Simulation summary

Crystal	Space group	Case	Theory	Remark	Result
cubic osmium monosilicide	Pm-3m	free-standing (110) slab, 2.29 nm thick,, at 300 K, for charge transport in the [1-10] direction in a slab of 11 atomic planes	PBEsol + non-self-consistent spin-orbit coupling on rescaled r2SCAN geometries	not checked against measurements	ballistic conductance per width 9.89 G₀/nm; ballistic conductance per cross-sectional area 0.335 ×10¹⁵ S/m²; ratio to the bulk's ballistic conductance per area 0.980; ratio to the bulk's conductivity (at the same constant relaxation time) 0.506
tetragonal niobium monoarsenide	I41md	free-standing (100) slab, 0.69 nm thick,, 4 atomic layers thick, top surface covered by an ordered chlorine overlayer at 2.4 atoms nm⁻², T = 300 K, current ∥ [001]	r²SCAN	not checked against measurements; a slightly lower magnetic state may exist	ballistic conductance per width (Fermi level shifted by -0.2 eV) 0.892 G₀/nm; ballistic conductance per width (Fermi level shifted by -0.1 eV) 1.41 G₀/nm; ballistic conductance per width (Fermi level shifted by +0.1 eV) 1.48 G₀/nm; ballistic conductance per width (Fermi level shifted by +0.2 eV) 1.41 G₀/nm
Rh	Fm-3m	free-standing 1.21 nm thick (110) film, 9 atomic layers, with 9.8 F atoms/nm² adsorbed in an ordered layer on the top face, 300 K, current along [001]	PBEsol on rescaled r2SCAN geometries	not checked against measurements; functionals differ widely on its moments	ballistic conductance per width 17.5 G₀/nm; ballistic conductance per cross-sectional area 1.13 ×10¹⁵ S/m²; ratio to the bulk's ballistic conductance per area 0.471; ratio to the bulk's conductivity (at the same constant relaxation time) 0.197; ratio to the clean film's ballistic conductance (along the same crystal direction) 0.696
TaAs	I41md	free-standing 0.59 nm thick (001) film, 4 atomic layers, unlike faces with the top one Ta-terminated, with 8.4 F atoms/nm² adsorbed in an ordered layer on the top face, 300 K, current along the more conductive in-plane <100> axis	PBEsol on rescaled r2SCAN geometries	not checked against measurements	ballistic conductance per width (Fermi level shifted by -0.2 eV) 3.78 G₀/nm; ballistic conductance per width (Fermi level shifted by -0.1 eV) 4.16 G₀/nm; ballistic conductance per width (Fermi level shifted by +0.1 eV) 4.81 G₀/nm; ballistic conductance per width (Fermi level shifted by +0.2 eV) 4.39 G₀/nm
hexagonal cobalt metal	P63/mmc	free-standing (10-10) slab, 1.7 nm thick,, 16-atomic-layer slab, Co termination on both sides, each cut 0.71 Å above the adjacent layer, 300 K, current ∥ [1-210]	r2SCAN on rescaled PBEsol geometries	not checked against measurements	ballistic conductance per width 24.9 G₀/nm; ballistic conductance per cross-sectional area 1.12 ×10¹⁵ S/m²; ratio to the bulk's ballistic conductance per area 1.06; ratio to the bulk's conductivity (at the same constant relaxation time) 1.04; share of the ballistic conductance in the majority spin channel 51 %
hexagonal osmium	P63/mmc	free-standing (0001) slab, 0.65 nm thick,, 3 atomic layers thick, top surface covered by an ordered nitrogen overlayer at 7.7 atoms nm⁻², T = 300 K, current ∥ [11-20]	PBEsol + non-self-consistent spin-orbit coupling on rescaled r2SCAN geometries	not checked against measurements	ballistic conductance per width (Fermi level shifted by -0.2 eV) 8.18 G₀/nm; ballistic conductance per width (Fermi level shifted by -0.1 eV) 8.61 G₀/nm; ballistic conductance per width (Fermi level shifted by +0.1 eV) 8.81 G₀/nm; ballistic conductance per width (Fermi level shifted by +0.2 eV) 8.66 G₀/nm
orthorhombic zirconium disilicide	Cmcm	free-standing (110) slab, 1.91 nm thick,, 32 atomic planes, both surfaces truncated at the Si plane 0.37 Å above the next Si plane, current in the [1-10] direction at 300 K	PBEsol on rescaled r2SCAN geometries	not checked against measurements	ballistic conductance per width (Fermi level shifted by -0.2 eV) 3.35 G₀/nm; ballistic conductance per width (Fermi level shifted by -0.1 eV) 4.16 G₀/nm; ballistic conductance per width (Fermi level shifted by +0.1 eV) 3.75 G₀/nm; ballistic conductance per width (Fermi level shifted by +0.2 eV) 4.11 G₀/nm
orthorhombic titanium monosilicide	Pnma	free-standing (010) slab, 1.45 nm thick,, at 300 K, for charge transport in the [001] direction in a slab of 8 atomic planes	r²SCAN	not checked against measurements	ballistic conductance per width (Fermi level shifted by -0.2 eV) 4.38 G₀/nm; ballistic conductance per width (Fermi level shifted by -0.1 eV) 3.58 G₀/nm; ballistic conductance per width (Fermi level shifted by +0.1 eV) 5.66 G₀/nm; ballistic conductance per width (Fermi level shifted by +0.2 eV) 7.09 G₀/nm